DFT results

When a surface O atom (bonded to 2 Hf, and to Hf of the adsorbate; 0.7 Å below the adsorbate-free surface's top heavy atom) beside the adsorbed product of the step O-H* + O-Hf(OtBu)3* → (O)2Hf(OtBu)2* + tBuOH (earlier: Hf(OtBu)4 binds at O-H and loses OtBu as tBuOH) on hydroxylated m-HfO2(-111) slab with 2.3 singly coordinated and 2.3 bridge-bonded OH groups per nm² of surface (adsorbate coverage of 0.76 per nm²) is calculated with HSE06 ΔSCF on r2SCAN+rVV10 geometries (remark: its lab check passed, but had no case like this; the product may have lower forms), the O 1s core-level binding energy (CLBE, from the surface's pre-adsorption vacuum level, aligned to one measured peak) is 535.14 eV and the O 1s BE shift from the substrate signal is -0.06 eV.
When an O atom (in C3H8O3V; bonded to C and V) of the adsorbed product of the step O-VO(OiPr)2* + H2O → O-VO(OH)(OiPr)* + iPrOH (earlier: VO(OiPr)3 binds at O-H and loses OiPr as iPrOH) on α-cristobalite SiO2 (101) with silanol number αOH = 4.9 nm⁻² (single silanols) (adsorbate coverage of 0.61 per nm²) is calculated with HSE06 ΔSCF on r2SCAN+rVV10 geometries (remark: its lab check passed, but had no case like this; the product may have lower forms), the O 1s core-level binding energy (CLBE, from the surface's pre-adsorption vacuum level, aligned to one measured peak) is 537.53 eV and the O 1s BE shift from the substrate signal is -0.42 eV.
When an O atom (in C2H5O; bonded to C, and to Sn of the surface; accepting 2 H bonds from O) of the adsorbed product of the step OH* + EtOH → OEt* + H2O on hydroxylated rutile SnO2(110), with 4.7 terminal OH and 4.7 bridging OH per nm² (coverage 0.78 per nm²) is calculated with r2SCAN ΔSCF on r2SCAN+rVV10 geometries (remark: its lab check passed, but had no case like this; the product may have lower forms), the O 1s core-level binding energy (CLBE, from the surface's pre-adsorption vacuum level, aligned to one measured peak) is 536.20 eV, the O 1s BE shift from the substrate signal is 0.20 eV, the ΔBE_initial(O 1s) vs. substrate peak is -0.48 eV and the final-state contribution to the O 1s core-level shift relative to the substrate peak is 0.68 eV.
We ran PBEsol ΔSCF on r2SCAN+rVV10 geometries on a surface O atom (bonded to 3 Al; 2.5 Å below the adsorbate-free surface's top heavy atom; one of 2 alike) beside reacted HfCl4 (split into Cl3Hf (on F) and Cl (on Al)) on fluorinated α-Al2O3(1-102), with 8.2 terminal F and 8.2 bridging F per nm² (coverage 0.82 per nm²) (remark: its lab check passed, but had no case like this; the surface is metastable, as it has a lower form; other products may be lower) and found that its O 1s core-level binding energy (CLBE, from the surface's pre-adsorption vacuum level, aligned to one measured peak) is 540.22 eV and its O 1s BE shift from the substrate signal is -0.76 eV.
When a surface O atom (bonded to H and 3 Ta; 2.6 Å below the adsorbate-free surface's top heavy atom) beside the adsorbed product of the step O-H* + O-Ta(NtBu)(NEt2)2* → (O)2Ta(NtBu)(NEt2)* + HNEt2 (earlier: Ta(NtBu)(NEt2)3 binds at O-H and loses NEt2 as HNEt2) on non-crystalline Ta2O5 carrying 4.7 OH per nm² of surface (adsorbate coverage of 0.79 per nm²) is calculated with r2SCAN ΔSCF on r2SCAN+rVV10 geometries (remark: its lab check passed, but had no case like this; one small patch, and a learned potential made the glass; the surface is metastable, as it has a lower form; the product may have lower forms), the O 1s core-level binding energy (CLBE, from the surface's pre-adsorption vacuum level, aligned to one measured peak) is 536.63 eV, the O 1s BE shift from the substrate signal is 1.40 eV, the ΔBE_initial(O 1s) vs. substrate peak is 0.55 eV and the final-state contribution to the O 1s core-level shift relative to the substrate peak is 0.85 eV.
We ran PBEsol ΔSCF on r2SCAN+rVV10 geometries on an O atom (in HO2; bonded to H and O, and to In of the surface) of the adsorbed product of the step OH* + H2O2 → OOH* + H2O on hydroxylated bixbyite In2O3(111) substrate with 3.4 × 10¹⁴ bridging OH groups/cm² (adsorbate coverage of 0.56 per nm²) (remark: the product may have lower forms; less sure, as electrons probably drifted into a level that the hole pulls down) and found that its O 1s core-level binding energy (CLBE, from the surface's pre-adsorption vacuum level, aligned to one measured peak) is 538.21 eV and its O 1s BE shift from the substrate signal is 4.15 eV.
When a surface O atom (bonded to 2 Zr, and to C of the adsorbate; 0.1 Å above the adsorbate-free surface's top heavy atom) beside intact adsorbed W(CO)6 on bare m-ZrO2(-111) surface (adsorbate coverage of 0.75 per nm²) is calculated with PBEsol ΔSCF on r2SCAN+rVV10 geometries (remark: its lab check passed, but had no case like this), the O 1s core-level binding energy (CLBE, from the surface's pre-adsorption vacuum level, aligned to one measured peak) is 536.57 eV and the O 1s BE shift from the substrate signal is 1.23 eV.
When a surface O atom (bonded to 2 Mg, and to Ti of the adsorbate; 0.7 Å above the adsorbate-free surface's top heavy atom) beside the adsorbed product of the step TiCl4 → TiCl3* + Cl* on clean MgO(100) (adsorbate coverage of 0.71 per nm²) is calculated with r2SCAN ΔSCF on r2SCAN+rVV10 geometries (remark: its lab check passed, but had no case like this; the product may have lower forms), the O 1s core-level binding energy (CLBE, from the surface's pre-adsorption vacuum level, aligned to one measured peak) is 534.25 eV, the O 1s BE shift from the substrate signal is 0.38 eV, the ΔBE_initial(O 1s) vs. substrate peak is 1.23 eV and the final-state contribution to the O 1s core-level shift relative to the substrate peak is -0.85 eV.
We ran PBEsol ΔSCF on r2SCAN+rVV10 geometries on a surface O atom (bonded to 2 Ti, and to Al of the adsorbate; level with the adsorbate-free surface's top heavy atom) beside intact adsorbed AlCl3 on bare TiO2 anatase (101) surface (adsorbate coverage of 0.86 per nm²) (remark: its lab check passed, but had no case like this) and found that its O 1s core-level binding energy (CLBE, from the surface's pre-adsorption vacuum level, aligned to one measured peak) is 536.29 eV and its O 1s BE shift from the substrate signal is 0.62 eV.
When an O atom (bonded to C, and to Si of the surface; one of 2 alike) of intact adsorbed CoCp(CO)2 on clean (0001) surface of β-Si3N4 (adsorbate coverage of 0.67 per nm²) is calculated with HSE06 ΔSCF on r2SCAN+rVV10 geometries (remark: its lab check passed, but had no case like this; the surface is metastable, as it has a lower form), the O 1s core-level binding energy (CLBE, from the surface's pre-adsorption vacuum level, aligned to one measured peak) is 538.00 eV.
We ran r2SCAN ΔSCF on r2SCAN+rVV10 geometries on a surface O atom (bonded to Ga and In, and to Zr of the adsorbate; 0.4 Å below the adsorbate-free surface's top heavy atom) beside reacted Zr(NEtMe)4 (turned into C12H33N4Zr (with H from the slab, on Ga and O)) on non-crystalline InGaZnO4 carrying 6.9 OH per nm² of surface (adsorbate coverage of 0.43 per nm²) (remark: its lab check passed, but had no case like this; one small patch, and a learned potential made the glass; the surface is metastable, as it has a lower form; other products may be lower) and found that its O 1s core-level binding energy (CLBE, from the surface's pre-adsorption vacuum level, aligned to one measured peak) is 534.34 eV, its O 1s BE shift from the substrate signal is -0.20 eV, its ΔBE_initial(O 1s) vs. substrate peak is -0.38 eV and its final-state contribution to the O 1s core-level shift relative to the substrate peak is 0.18 eV.
We ran r2SCAN ΔSCF on r2SCAN+rVV10 geometries on an O atom (in CH3O2; bonded to H and C) of reacted HCOOH (turned into CH3O2 (with H from the slab, on Si)) on H-capped Si(110) with H bonded 1:1 to the top-layer Si atoms (adsorbate coverage of 0.80 per nm²) (remark: other products may be lower) and found that its O 1s core-level binding energy (CLBE, from the surface's pre-adsorption vacuum level, aligned to one measured peak) is 537.79 eV.
We ran HSE06 ΔSCF on r2SCAN+rVV10 geometries on a surface O atom (bonded to H and Zn, and to Sn of the adsorbate; donating an H bond to O; 0.6 Å above the adsorbate-free surface's top heavy atom) beside the adsorbed product of the step O-SnMe(NMe2)2* + H2O → O-SnMe(NMe2)(OH)* + HNMe2 (earlier: SnMe(NMe2)3 binds at O-H and loses NMe2 as HNMe2) on hydroxylated (0001) surface of wurtzite ZnO with 5.6 bridging OH groups per nm² (adsorbate coverage of 0.92 per nm²) (remark: its lab check passed, but had no case like this; the slab has an unscreened polarization field; the slab's own field lowers the top's lines by roughly 0.2 eV against the substrate's; the product may have lower forms) and found that its O 1s core-level binding energy (CLBE, from the surface's pre-adsorption vacuum level, aligned to one measured peak) is 534.29 eV and its O 1s BE shift from the substrate signal is 1.17 eV.
When a surface O atom (bonded to 2 H and Ga; donating 2 H bonds to O; 0.1 Å below the adsorbate-free surface's top heavy atom) beside the adsorbed product of the step O-H* + Si2Cl6 → O-Si(SiCl3)Cl2* + HCl (SiCl3 = trichlorosilyl) on GaN(0001) with OH (θ = 3/4) and H2O (θ = 1/4) coadsorbed on separate top-layer Ga atoms (adsorbate coverage of 0.95 per nm²) is calculated with PBEsol ΔSCF on r2SCAN+rVV10 geometries (remark: its lab check passed, but had no case like this; the slab has an unscreened polarization field; the surface is metastable, as it has a lower form; the slab's own field lowers the top's lines by roughly 0.2 eV against the substrate's; the product may have lower forms), the O 1s core-level binding energy (CLBE, from the surface's pre-adsorption vacuum level, aligned to one measured peak) is 537.90 eV.
We ran LAK ΔSCF on r2SCAN geometries on an O atom (bonded to 1 Si at 1.60 Å and 1 Ta at 1.88 Å with an angle of 176°; 3.1 Å from the defect's centre; 1.8 Å into the amorphous SiO2 from the electrode's outer plane) at O on N's site (in the electrode's outer plane) in a stack of amorphous SiO2 between TaN(001) electrodes with 4.0 more O per nm² (remark: atoms' shifts narrowly missed their lab check; one small model of the interface; the oxide's binding energies are probably too high) and found that its O 1s BE (vs. EF, calibrated to one measured line) is 531.06 eV.
When a surface O atom (bonded to 2 Ga, and to Zn of the adsorbate; 0.4 Å above the adsorbate-free surface's top heavy atom) beside reacted ZnEt2 (split into C2H5Zn (on Ga and O) and C2H5 (on Ga)) on clean (010) surface of β-Ga2O3 (adsorbate coverage of 0.73 per nm²) is calculated with HSE06 ΔSCF on r2SCAN+rVV10 geometries (remark: its lab check passed, but had no case like this; the surface is metastable, as it has a lower form; other products may be lower), the O 1s core-level binding energy (CLBE, from the surface's pre-adsorption vacuum level, aligned to one measured peak) is 537.28 eV and the O 1s BE shift from the substrate signal is 0.99 eV.
When an O atom (bonded to 2 H, and to In of the surface) of intact adsorbed H2O on clean InP(110) (adsorbate coverage of 0.68 per nm²) is calculated with HSE06 ΔSCF on r2SCAN+rVV10 geometries (remark: its lab check passed, but had no case like this), the O 1s core-level binding energy (CLBE, from the surface's pre-adsorption vacuum level, aligned to one measured peak) is 538.27 eV.
When an O atom (bonded to 3 Ti of the surface; one of 4 alike) of reacted RuO4 (split into Ru (on Ti) and 4 × O (on Ti)) on bare TiN(111), ending in Ti (adsorbate coverage of 1.08 per nm²) is calculated with RPBE ΔSCF on r2SCAN+rVV10 geometries (remark: its lab check passed, but had no case like this; other products may be lower), the O 1s core-level binding energy relative to EF (calibrated against one experimental peak) is 530.10 eV.
We ran r2SCAN ΔSCF on r2SCAN+rVV10 geometries on an O atom (bonded to C and Ti) of intact adsorbed Ti(OMe)4 on (2×2) phase of fcc-site O on Ir(111) at 1/4 ML coverage (adsorbate coverage of 0.98 per nm²) (remark: its lab check passed, but had no case like this; a bond of the surface opens) and found that its O 1s core-level binding energy relative to EF (calibrated against one experimental peak) is 531.27 eV.
We ran r2SCAN ΔSCF on r2SCAN+rVV10 geometries on a surface O atom (bonded to H and Al, and to Hf of the adsorbate; donating an H bond to O; 0.1 Å above the adsorbate-free surface's top heavy atom) beside intact adsorbed Hf(NMe2)4 on AlN(10-10), with one OH on each top Al and one H on each top N (coverage 1.08 per nm²) (remark: its lab check passed, but had no case like this; the surface is metastable, as it has a lower form; at best metastable, as a reacted form is lower) and found that its O 1s core-level binding energy (CLBE, from the surface's pre-adsorption vacuum level, aligned to one measured peak) is 536.33 eV.
We ran r2SCAN ΔSCF on an added O atom (bonded to 6 Ti at 2.15 to 2.27 Å; 4.2 Å into the electrode from the electrode's outer plane) at O on N's site (4.2 Å into the electrode from the electrode's outer plane) in a stack of amorphous SiO2 between TiN(001) electrodes with 1.7 more O per nm² (remark: atoms' shifts narrowly missed their lab check; one small model of the interface) and found that its O 1s BE (vs. EF, calibrated to one measured line) is 531.55 eV.
We ran r2SCAN ΔSCF on r2SCAN+rVV10 geometries on an O atom (bonded to C; O-C 1.17 Å; one of 3 alike) of intact adsorbed Mo(CO)6 on clean (111) surface of platinum (adsorbate coverage of 0.94 per nm²) (remark: its lab check passed, but had no case like this; at best metastable, as a reacted form is lower) and found that its O 1s core-level binding energy relative to EF (calibrated against one experimental peak) is 531.31 eV.